Compound; Symmetry; Case; Method; Remark; E_b to the dislocation, positive if attractive [eV]
Co; P63/mmc; Mn on Co's site at the basal ⟨a⟩ edge dislocation, Burgers vector 1/3⟨11-20⟩, line along ⟨1-100⟩, glide plane (0001), one defect per 8.7 Å of line; RPBE; "the same calculation in r2SCAN missed its lab check in other metals; the guest's moment changes sign between sites or methods"; 0.31